DFT results

According to PET-OMat-S (machine-learned potential), a neutral germanium-site vacancy (next to 1 Mo, 5 Si and 4 W) in tetragonal W₃MoGe₄Si₄ (P4mm) (48-atom cell, from the pure elements) has an E_f of 1.47 eV.
At the HSE06 level, neutral interstitial arsenic in monoclinic In₅AlAs₆ (Pm) (24-atom cell, from the pure elements) (remark: doubtful: it includes the strain energy of another functional's geometry) shows an E_f of 3.13 eV.
According to r2SCAN+rVV10, a neutral titanium-site vacancy (next to 2 Ag, 7 Al, 3 Cu and 4 Ti) in orthorhombic Ti₄AgCu₃Al₄ (Amm2) (36-atom cell, from the pure elements) has an E_f of 2.92 eV.
According to r2SCAN+SOC, a neutral molybdenum-site vacancy in orthorhombic NbMoSi (Pnma) (24-atom cell, from the pure elements) (remark: doubtful: it includes the strain energy of another functional's geometry) has an E_f of 1.43 eV.
According to HSE06, a neutral C interstitial in ZrBi (P213) (32-atom cell, Zr-rich) (remark: doubtful: it includes the strain energy of another functional's geometry) has an E_f of 1.38 eV.
At the TM level, a neutral Ta vacancy (next to 4 Ru and 4 Ta) in Ta3Ru (Fm-3m) (32-atom cell, Ru-rich) (remark: doubtful: it includes the strain energy of another functional's geometry) shows an E_f of 4.08 eV.
At the MS-PBEl level, a neutral nitrogen-site vacancy (next to 3 Hf and 3 Nb) in trigonal HfNb₂VN₄ (P3m1) (32-atom cell, from the pure elements) (remark: doubtful: it includes the strain energy of another functional's geometry) shows an E_f of 3.07 eV.
According to PBEsol, a neutral strontium-site vacancy in orthorhombic SrAl₂S₄ (strontium thioaluminate) (Cccm) (28-atom cell, from the pure elements) has an E_f of 7.97 eV.
At the r2SCAN level, a neutral scandium-site vacancy (site 1 of 2) in monoclinic Sc₃SiSe₂ (C2/c) (36-atom cell, from the pure elements) (remark: doubtful) shows an E_f of 2.94 eV.
At the PBEsol level, neutral oxygen at an interstitial site in tetragonal Ag₂CuAlSe₄ (I4̄) (32-atom cell, from the pure elements) shows an E_f of -1.08 eV.
At the MACE-MPA-0 (machine-learned potential) level, a neutral oxygen-site vacancy (site 2 of 3) in monoclinic Ag₂P₂O₇ (C2/m) (33-atom cell, from the pure elements) shows an E_f of 2.88 eV.
According to r2SCAN, a neutral iridium-site vacancy in tetragonal SrTaIr₂Al (I4̄m2) (25-atom cell, from the pure elements) has an E_f of 3.46 eV.
At the r2SCAN level, a neutral oxygen-site vacancy (next to 2 Si) in monoclinic SnGeSi₂O₈ (P2/m) (48-atom cell, from the pure elements) shows an E_f of 4.45 eV.
According to HSE06, a neutral silicon-site vacancy (site 1 of 2) in trigonal Nb₃WSi₂C₆ (P3m1) (36-atom cell, from the pure elements) (remark: doubtful: it includes the strain energy of another functional's geometry) has an E_f of 4.05 eV.
At the PBEsol level, a neutral scandium-site vacancy (next to 3 Ag, 5 Ir and 6 Sc) in rhombohedral Sc₄Ir₃Ag (R3̄m) (32-atom cell, from the pure elements) shows an E_f of 3.25 eV.
According to r2SCAN, neutral antisite iridium on the indium sublattice in tetragonal ZrIr₂In (P4/mmm) (32-atom cell, from the pure elements) has an E_f of -0.94 eV.
According to PBEsol, neutral antisite carbon on the nitrogen sublattice (next to 6 Ti) in rhombohedral Ti₂Cr₂CN₃ (R3̄m) (32-atom cell, from the pure elements) has an E_f of 1.85 eV.
At the PBEsol level, a neutral selenium-site vacancy (site 2 of 3) in a sheet of WMoSSe₃ (36-atom cell, from the pure elements) shows an E_f of 2.73 eV.
At the r2SCAN level, neutral interstitial palladium in monoclinic IrPd₃Ni₄Si₈ (Cm) (32-atom cell, from the pure elements) shows an E_f of 0.23 eV.
According to PBEsol, a neutral Pt vacancy (next to 12 Pt) in ScPt7 (Fm-3m) (32-atom cell, Sc-rich) has an E_f of 1.32 eV.
According to r2SCAN+rVV10, a neutral copper-site vacancy in monoclinic YCuS₂ (P2₁/c) (32-atom cell, from the pure elements) has an E_f of 0.65 eV.
According to r2SCAN, neutral antisite palladium on the indium sublattice in trigonal La₃Pd₂CuIn₃ (P31m) (27-atom cell, from the pure elements) has an E_f of 0.27 eV.
At the PET-OMAD-S (machine-learned potential) level, neutral boron at an interstitial site in hexagonal WMo₂C₃ (P6̄2m) (36-atom cell, from the pure elements) shows an E_f of 1.10 eV.
According to r2SCAN, a neutral carbon-site vacancy in trigonal Nb₂V₂CN₃ (P3m1) (32-atom cell, from the pure elements) has an E_f of 1.12 eV.